Computed values

calcium palladium arsenide (CaPdAs2) [Cmcm] was studied in DFT-r2SCAN, where its atomic volume equals 20.8 Å^3/atom.
beta-ZrSi [Cmcm] was studied in r²SCAN+rVV10, where its N(E) within ~0.4 eV of E_F equals 0.317 states/eV per atom.
Al5 As2 P2 Sb1 [R3m] was studied in DFT (LDA), where its calculated minimum direct band gap equals 0.637 eV.
Substitutional Y on the Sc site (Y(Sc)) in lanthanum lutetium scandium oxide (LaLuSc2O6) [Imm2] (site fraction 1/6) was studied in PET-OMat-S (machine-learned potential), where its substitutional energy equals 0.47 eV.
InGa2As2Sb [Imm2] was studied in MACE-MPA-0 (machine-learned potential) (remark: without LO-TO splitting), where its highest optical phonon frequency at Γ equals 233 1/cm.
Within DFT-PBEsol, Cu2 F4 O4 Pb1 Sr3 [Amm2] is found to have a N(E) within ~0.4 eV of E_F of 0.170 states/eV per atom and a mixing enthalpy with respect to I4/mmm Sr2CuO2F2 and I4/mmm Pb2CuO2F2 of -5.577 meV atom⁻¹.
The (11-20) surface plane of ordered GaP0.5As0.5 [R-3m] (thickness t = 9.8 Å) was studied in r²SCAN+rVV10, where its electron affinity equals 4.23 eV.
Within DD-RSH-CAM, substitutional O on the F site (O(F)) in lithium strontium copper fluoride (LiSrCuF6) [P312] (site fraction 1/18) (remark: doubtful) is found to have a calculated largest E_g near the Fermi energy of 7.455 eV.
intermetallic LaHf2Ir2 [I4/mmm] was studied in optPBE-vdW, where its N(E) within ~0.4 eV of E_F equals 0.807 states/eV per atom.
The (11-20) surface plane of ordered Ag3In0.5Al0.5 [R-3] (thickness t = 7.6 Å) was studied in DFT-HSE06, where its work function equals 4.22 eV.
Substitutional S on the Se site (S(Se)) (site 1 of 7) in cadmium zinc selenide (Cd5Zn2Se7) [Cm] (site fraction 1/21) was studied in DFT-r2SCAN, where its unit-cell edge length a equals 7.316 angstrom, its lattice parameter b equals 4.224 angstrom, its c lattice constant equals 24.47 angstrom, its average of the 4 shortest interatomic distances from the doping site equals 2.542 angstrom and its relative variation of the volume per atom equals -0.616 %.
Within DFT-HSE06, substitutional S on the Se site (S(Se)) (next to 3 Ba, 2 Ca and 1 Sr) in barium strontium calcium selenide (Ba2SrCaSe4) [P2/m] (site fraction 1/24) is found to have a calculated largest E_g near the Fermi energy of 2.804 eV and a calculated energy separation between the highest filled and lowest empty states of 2.804 eV.
The (110) surface plane of intermetallic Co3Pt2Al [P4/mmm] (thickness t = 7.6 Å) was studied in DFT-HSE06, where its N(E) within ~0.2 eV of E_F equals 0.252 states/eV per atom, its spin polarization ratio near the Fermi energy equals -25.84 % and its maximum site-projected spin moment equals 2.558 Bohr magnetons.
Within DFT-HSE06, the (100) surface plane of Cu2 Se3 Si1 [Cmc21] (thickness t = 5.7 Å) is found to have a calculated band gap of 2.17 eV.
Within r²SCAN+D4, substitutional Se on the I site (Se(I)) (site 2 of 2) in ordered NaBr0.2I0.8 [I4/mmm] (site fraction 1/12) is found to have a net spin magnetisation per cell of 1 Bohr magnetons and a maximum site-projected spin moment of 0.702 Bohr magnetons.
Within DFT-r2SCAN, a neutral Fe-site vacancy (V(Fe)) in intermetallic Nb2Fe [I4/mmm] (27-atom host supercell) is found to have a N(E) within ~0.4 eV of E_F of 0.785 states/eV per atom, a spin polarization ratio near the Fermi energy of 15.30 %, a net spin magnetisation per cell of 6.256 Bohr magnetons and a maximum site-projected spin moment of 2.115 Bohr magnetons.